OH-terminated α-cristobalite SiO<sub>2</sub>(101) (single silanols, 4.9 OH/nm²), bis(ethylcyclopentadienyl)ruthenium adsorbed on a full inhibitor layer of (dimethylamino)trimethylsilane (bound by SiMe3(NMe2) + H* → SiC3H9* + C2H7N; 2.5 per nm²), 1.63 nm² cell by rev-vdW-DF2//r²SCAN+rVV10 (remark: not checked against measurements) -> molecular adsorption energy (negative if bound) -0.55 eV
pristine TiN(100), tricarbonyl(trimethylenemethane)ruthenium adsorbed on a full inhibitor layer of pivalic acid (bound by tBuCOOH → C5H9O2* + ½ H2; 3.9 per nm²), less one molecule per cell,, 1.78 nm² cell by optB88-vdW//r²SCAN+rVV10 (remark: not checked against measurements) -> molecular adsorption energy (negative if bound) -0.58 eV
amorphous WO<sub>3</sub> surface bearing 4.1 OH groups per square nanometer, a model of the native oxide on W metal, dimethylbis(methylcyclopentadienyl)hafnium adsorbed, 1.46 nm² cell by optB88-vdW//r²SCAN+rVV10 (remark: not checked against measurements; one patch of a glass that a learned potential made) -> molecular adsorption energy (negative if bound) -1.18 eV
amorphous Si<sub>3</sub>N<sub>4</sub> surface with 4.3 NH<sub>2</sub> nm⁻² and 4.3 NH nm⁻², bis(ethylcyclopentadienyl)ruthenium adsorbed on a full inhibitor layer of HCOOH (bound by HCOOH + NH2* → CHO2* + NH3; 4.3 per nm²), 1.16 nm² cell by HSE06-D3(BJ)//r²SCAN+rVV10 (remark: not checked against measurements; one patch of a glass that a learned potential made; the slab has a lower form) -> molecular adsorption energy (negative if bound) -1.17 eV
amorphous HfO<sub>2</sub> with 6.7×10¹⁴ OH/cm², dichlorobis(cyclopentadienyl)hafnium adsorbed on a full inhibitor layer of aniline (bound by aniline + OH* → C6H6N* + H2O; 4.2 per nm²), 1.19 nm² cell by HSE06-D3(BJ)//r²SCAN+rVV10 (remark: not checked against measurements; one patch of a glass that a learned potential made) -> molecular adsorption energy (negative if bound) -0.79 eV
bare W(110), trichloro(cyclopentadienyl)hafnium adsorbed, 1.13 nm² cell by optB88-vdW//r²SCAN+rVV10 (remark: not checked against measurements; the adsorbed molecule has a nearly broken bond) -> molecular adsorption energy (negative if bound) -2.74 eV
bare Ru(0001), tetrakis(tert-butoxo)hafnium adsorbed on a full inhibitor layer of (dimethylamino)trimethylsilane (bound by SiMe3(NMe2) → SiC5H14N* + ½ H2; 1.9 per nm²), 1.57 nm² cell by r²SCAN+rVV10 (remark: not checked against measurements) -> molecular adsorption energy (negative if bound) -0.46 eV
clean Mo(110) surface, MoO2Br2 adsorbed on a full inhibitor layer of acetylacetone (enol) (bound by Hacac → C5H7O2* + ½ H2; 3.3 per nm²), less one molecule per cell,, 1.54 nm² cell by rev-vdW-DF2//r²SCAN+rVV10 (remark: not checked against measurements) -> molecular adsorption energy (negative if bound) -4.04 eV
clean Cu(111) surface, tetraisopropoxohafnium adsorbed on a full inhibitor layer of aniline (bound by aniline → C6H6N* + ½ H2; 5.4 per nm²), less one molecule per cell,, 1.48 nm² cell by optB88-vdW//r²SCAN+rVV10 (remark: not checked against measurements) -> molecular adsorption energy (negative if bound) -1.20 eV
amorphous TiO2 with 4.1 OH per nm², tricarbonyl(trimethylenemethane)ruthenium adsorbed on a full inhibitor layer of trimethoxy(propyl)silane (bound by Si(nPr)(OMe)3 + H* → SiC5H13O2* + CH4O; 2.0 per nm²), less one molecule per cell,, 1.46 nm² cell by r²SCAN+rVV10 (remark: not checked against measurements; one patch of a glass that a learned potential made) -> molecular adsorption energy (negative if bound) -0.82 eV
amorphous Al2O3 with 7.2 OH per nm², MoO2Cl2 adsorbed on a full inhibitor layer of dichlorodimethylsilane (bound by SiMe2Cl2 + H* → SiC2H6Cl* + HCl; 3.6 per nm²), 1.11 nm² cell by ωB97M-V//r²SCAN+rVV10 (remark: not checked against measurements; one patch of a glass that a learned potential made; the slab has a lower form) -> molecular adsorption energy (negative if bound) -0.47 eV